{"compound": "Ga vacancy near the interface of Al2O3 on GaN(0001)", "system": "3.4 Å into GaN from interface 1, Ga-face GaN (0001) / Al₂O₃, 4-fold N coordination", "method": "HSE06", "remark": "one site in one model; a metastable level; this method missed its lab check", "vertical level above valence band of GaN (charge -1 to -2) [eV]": 2.45, "relaxation energy after the vertical transition (charge -1 to -2) [eV]": 0.63, "vertical level above valence band of GaN (charge -2 to -1) [eV]": 1.24, "relaxation energy after the vertical transition (charge -2 to -1) [eV]": 0.58, "mass-weighted displacement ΔQ between the charge states (-1/-2) [amu^½ Å]": 1.8}
{"compound": "W(110) (clean surface)", "system": "N atom (bonded to 2 C and Si, and to W of the surface) of intact adsorbed SiMe3(NMe2), coverage = 0.88/nm2", "method": "PBEsol ΔSCF on r²SCAN+rVV10 geometries", "remark": "its lab check passed, but had no case like this", "core-level N 1s binding energy (from the Fermi level, calibrated to one measured line) [eV]": 399.72}
{"compound": "monoclinic arsenic triselenide", "system": "Ga on the As site (GaAs), 4e position, CN = 3 (Se), average neighbour distance 2.42 Å", "method": "r²SCAN+rVV10 with HSE06 band edges", "remark": "a lower state may be missing; such peaks were too low in GaN", "emission peak if radiative (hole capture at charge -2) [eV]": 1.07}
{"compound": "Si2N2O", "space_group": "Cmc21", "system": "P on Si's site, in its lowest form at each charge", "method": "HSE06", "remark": "not checked against measurements", "change in formation energy at a hydrostatic volume change of -1.5% (charge -1, Fermi level at the valence band top) [meV]": 93, "change in formation energy at a hydrostatic volume change of +1.5% (charge -1, Fermi level at the valence band top) [meV]": -84, "change in formation energy at -2% biaxial strain in the (001) plane (charge -1, Fermi level at the valence band top) [meV]": 326, "change in formation energy at +2% biaxial strain in the (001) plane (charge -1, Fermi level at the valence band top) [meV]": -265, "change in formation energy at -1% strain under uniaxial stress along [100] (charge -1, Fermi level at the valence band top) [meV]": 19, "change in formation energy at +1% strain under uniaxial stress along [100] (charge -1, Fermi level at the valence band top) [meV]": -24}
{"compound": "unimolecular gas-phase decomposition of Fe(CO)(NO)₂ to Fe(CO)(NO) + NO", "method": "PBE0-D3(BJ)//ωB97X-D3(BJ)", "remark": "not checked against measurements", "bond dissociation energy at 0 K [eV]": 2.08}
{"compound": "adsorbed nickel cluster of 3 atoms on single-layer WSe₂", "system": "most stable 3D or vertical isomer", "method": "r²SCAN+rVV10", "shortest Ni-Ni distance within the cluster [Å]": 2.30, "shortest distance to a surface Se atom [Å]": 2.20, "net Bader charge on the cluster [e]": 0.34, "net Hirshfeld spin moment on the cluster [μB]": 1.9, "adhesion energy against the free cluster frozen in this shape (positive if bound) [eV]": 3.72}
{"compound": "F at an interstitial site in a-In₂O₃", "system": "fluoride bridging three In atoms when the charge is -1, In–F bonds 2.13 Å, 2.24 Å and 2.63 Å long, E_F at the conduction band bottom, F chemical potential taken from ½F₂", "method": "HSE06", "remark": "a learned potential made the glass; not checked against measurements; one site in one model", "formation energy (charge -1) [eV]": -3.22}
{"compound": "rubidium–barium neutral-atom pair in isolation", "system": "spin treatment: unrestricted, state: lowest found", "method": "scalar-relativistic r²SCAN", "net number of unpaired spins (1.5 Å apart)": 3, "net number of unpaired spins (1.6 Å apart)": 1, "net number of unpaired spins (1.8 Å apart)": 1, "net number of unpaired spins (2 Å apart)": 1, "net number of unpaired spins (4 Å apart)": 1}
{"compound": "F-43m InP host with germanium incorporated at 3.12% of the indium lattice positions (6.1×10²⁰ cm⁻³)", "system": "without spin-orbit coupling, r2SCAN+rVV10 cell size and shape kept as before doping, periodically spaced neutral dopants", "method": "TASK on r²SCAN geometries", "remark": "not checked against measurements; its carriers are neither clearly free nor bound; the conduction band edge is ill-defined", "shift on doping of the lowest level into which the conduction band edge splits (majority spin) [eV]": -0.480, "spectral weight of the lowest level into which the conduction band edge splits (majority spin) [%]": 42, "shift on doping of the second-lowest level into which the conduction band edge splits (majority spin) [eV]": 0.179, "spectral weight of the second-lowest level into which the conduction band edge splits (majority spin) [%]": 55}
{"compound": "F_O in amorphous In-Zn oxide (In:Zn = 1:2)", "system": "O site, host d(O–In) = 2.11, 2.13, 2.26, 2.32 Å, E_F = E_CBM, μ = ½E(F₂) and ½E(O₂)", "method": "HSE06", "remark": "a learned potential made the glass; not checked against measurements; one site in one model; includes a lasting rearrangement of the glass", "formation energy (charge +1) [eV]": -1.11}
{"compound": "Cl_O in amorphous In-Ga oxide (In:Ga = 1:2)", "system": "oxygen position formerly bound to gallium (1.82 Å) and indium (2.10, 2.21 Å), electron chemical potential at the CBM, atomic references ½Cl₂ and ½O₂", "method": "HISS", "remark": "a learned potential made the glass; not checked against measurements; one site in one model; includes a lasting rearrangement of the glass", "formation energy (charge -1) [eV]": 2.43}
{"compound": "gaseous Ni(CO)2(thf)", "system": "name: dicarbonyl(tetrahydrofuran)nickel", "method": "ωB97M-V//ωB97X-D3(BJ)", "Ni 3d share of the orbital emptied by vertical ionization [%]": 78, "C 2p share of the orbital emptied by vertical ionization [%]": 8, "C 2s share of the orbital emptied by vertical ionization [%]": 5, "O 2p share of the orbital emptied by vertical ionization [%]": 4, "root-mean-square radius of the orbital emptied by vertical ionization [Å]": 1.2}